{"compound": "BaPbTi2O6", "space_group": "I4mm", "system": "gap: own, wavelength: 248, period: 100, width: 30, height: 150", "method": "r²SCAN with the gap of VASP's r²SCAN, with independent particles", "film's refractive index n at 248 nm": 2.62, "film's extinction coefficient k at 248 nm": 1.59}
{"compound": "SrPbZnWO6", "space_group": "I-4", "system": "gap: HSE06, wavelength: 248, period: 100, width: 30, height: 150", "method": "PBEsol with the gap of HSE06, with independent particles", "film's refractive index n at 248 nm": 3.33, "film's extinction coefficient k at 248 nm": 1.06}
{"compound": "Li2TiMoO6", "space_group": "R3", "system": "gap: HSE06, wavelength: 248, period: 100, width: 30, height: 150", "method": "r²SCAN with the gap of HSE06, with independent particles", "film's refractive index n at 248 nm": 3.17, "film's extinction coefficient k at 248 nm": 1.43}
{"compound": "FeCrW2N4", "space_group": "P21/m", "system": "gap: HSE06, wavelength: 248, period: 100, width: 30, height: 150", "method": "r²SCAN, with independent particles", "film's refractive index n at 248 nm": 2.83, "film's extinction coefficient k at 248 nm": 1.76}
{"compound": "Bi2Ir2O7 (bismuth iridate)", "space_group": "Fd-3m", "system": "gap: HSE06, wavelength: 248, period: 100, width: 30, height: 150", "method": "r²SCAN, with independent particles", "film's refractive index n at 248 nm": 2.76, "film's extinction coefficient k at 248 nm": 1.44}
{"compound": "KGaTe2", "space_group": "C2/c", "system": "gap: HSE06, wavelength: 248, period: 100, width: 30, height: 150", "method": "r²SCAN with the gap of HSE06, with independent particles", "film's refractive index n at 248 nm": 2.81, "film's extinction coefficient k at 248 nm": 1.55}
{"compound": "LiAgMgGeTe4", "space_group": "I-4", "system": "gap: G0W0, wavelength: 248, period: 100, width: 30, height: 150", "method": "r²SCAN with the gap of G₀W₀@r²SCAN, with independent particles", "film's refractive index n at 248 nm": 2.77, "film's extinction coefficient k at 248 nm": 1.50}
{"compound": "Pt2ThSe4", "space_group": "I41/a", "system": "gap: HSE06, wavelength: 248, period: 100, width: 30, height: 150", "method": "r²SCAN+D4 with the gap of HSE06, with independent particles", "film's refractive index n at 248 nm": 2.88, "film's extinction coefficient k at 248 nm": 1.70}
{"compound": "half-Heusler ScPdSb", "system": "gap: HSE06, wavelength: 248, period: 100, width: 30, height: 150", "method": "r²SCAN with the gap of HSE06, with independent particles", "film's refractive index n at 248 nm": 2.12, "film's extinction coefficient k at 248 nm": 2.20}